DFT results

We ran optB88-vdW//rev-vdW-DF2 on CCHCH2O on Co(0001) (remark: the same calculation in rev-vdW-DF2 missed its lab check) and found that its formation energy (against CH4(g), H2O(g) and H2(g)) is 3.20 eV.
When the gas-phase reaction Al(CH3CH(CH2)CH3)2Cp → Al(CH3CH(CH2)CH3)(CH3)Cp + CH3CHCH2 is calculated with ωB97M(2)//PBE0-D3(BJ) (remark: not checked against measurements), the reaction enthalpy at 298 K is 83.4 kJ/mol.
We ran rev-vdW-DF2//r2SCAN+rVV10 on the reaction [C2H3O2]* + Ta(NMe2)5 → NMe2* + [C2H3O2]Ta(NMe2)4* (Ta(NMe2)5 = pentakis(dimethylamido)tantalum) at a full inhibitor layer of acetic acid (bound by AcOH → C2H3O2* + ½ H2; 6.7 per nm²), less one molecule per cell, on clean (111) surface of copper (cell footprint 1.48 nm²) (remark: not checked against measurements; a product has no bond to the surface, and might desorb; a surface atom is drawn up, over an unknown barrier) and found that its reaction energy (from the separated reactants to the adsorbed products) is -0.63 eV.
We ran harmonic transition-state theory on optB88-vdW//rev-vdW-DF2 on SiCl3* dissociation to SiCl2* + Cl* over Si-terminated TiSi(210) (lattice constants b < c < a) (remark: the same calculation in rev-vdW-DF2 missed its lab check on barriers) and found that its log10 of the forward rate constant in s⁻¹ (200 °C) is 11.8, its log10 of the forward rate constant in s⁻¹ (300 °C) is 12.0, its log10 of the forward rate constant in s⁻¹ (400 °C) is 12.1 and its log10 of the backward rate constant in s⁻¹ (300 °C, per site at unit coverages) is 10.3.
We ran rev-vdW-DF2//r2SCAN+rVV10 on the reaction [C2H5O]* + HfCl4 → Cl* + [C2H5O]HfCl3 at a full inhibitor layer of ethanol (bound by EtOH → C2H5O* + ½ H2; 6.7 per nm²) on clean (110) surface of tungsten (cell footprint 1.48 nm²) (remark: not checked against measurements; the separated products may be too high) and found that its reaction energy (from the separated reactants to the separated products) is -0.59 eV.
We ran LAK + Boltzmann transport with a constant mean free path on LaAuAl (Pnma) (relaxed using the r2SCAN functional, b the shortest axis and a the longest) (remark: the same calculation in r2SCAN missed its lab check) and found that its ordinary weak-field Hall coefficient at 295 K (negative if electron-like) (field along a) is 1.34 ×10⁻¹⁰ m³/C, its ordinary weak-field Hall coefficient at 295 K (negative if electron-like) (field along b) is -0.978 ×10⁻¹⁰ m³/C, its ordinary weak-field Hall coefficient at 295 K (negative if electron-like) (field along c) is 2.90 ×10⁻¹⁰ m³/C and its ordinary weak-field Hall coefficient at 295 K (negative if electron-like) (averaged over directions) is 1.09 ×10⁻¹⁰ m³/C.
When the gas-phase electron-impact dissociative ionization e + InH3(CO) → InH2(CO)⁺ + H + 2e is calculated with r2SCAN-D4//ωB97X-D3(BJ) (remark: not checked against measurements), the thermochemical threshold energy at 0 K is 9.39 eV.
When the breakup of the free negative ion NbI3⁻ into NbI2 and I⁻ fragments is calculated with ωB97M-V//ωB97X-D3(BJ) (remark: not checked against measurements), the dissociation energy at 0 K is 2.60 eV.
When the reaction O-H* + AlMe3 → O-AlMe2* + CH4 (first ligand exchange) on a-InGaZnO4 with 6.9 OH/nm² (cell cross-section 1.16 nm² parallel to the surface) is calculated with HSE06-D3(BJ)//r2SCAN+rVV10 (remark: r2SCAN+rVV10 missed its lab check on barriers; one patch of a glass that a learned potential made), the activation barrier (from the adsorbed state) is 0.54 eV, the transition-state energy (relative to the separated reactants) is -1.33 eV and the reverse barrier (from the adsorbed products) is 1.99 eV.
When the etch step (*CH2)2(*O)SiF + HF(g) + H2O(g) → (*CH2)(*O)SiF2 + *CH3 + H2O(g) (HF breaking the Si-C back bond, with H2O as the proton's relay; CH2 in place of two of the site's O neighbours) on α-cristobalite SiO2(101) with 4.9 single silanols per nm² (1.63 nm² cell) is calculated with RPBE//r2SCAN+rVV10 (remark: r2SCAN+rVV10 missed its lab check on barriers), the activation barrier (from the adsorbed state) is 2.55 eV, the transition-state energy (relative to the separated reactants) is 1.77 eV and the reverse barrier (from the adsorbed products) is 2.25 eV.
We ran r2SCAN on a missing oxygen atom (VO) in monoclinic zirconium(IV) oxide (P21/c) (O site, CN = 3 (Zr), d_avg = 2.09 Å, M = 0 μB (q = +2), 1 μB (q = +1)) (remark: such energies were too low in their lab check) and found that its vertical emission energy if radiative (electron capture at charge +2) is 0.27 eV and its vertical photoionization energy (electron release from charge +1) is 2.36 eV.
We ran r2SCAN on interstitial H in amorphous In-Ga-Zn oxide (In:Ga:Zn = 3:1:2) (charge -1, with H bonded to In at 1.78 Å, Zn at 1.82 Å, and 2.46 Å from the nearest O) (remark: a learned potential made the glass; this method's wavenumbers just missed their lab check) and found that its highest harmonic wavenumber of H is 1658 cm-1 and its Bader charge of H is -0.42 e.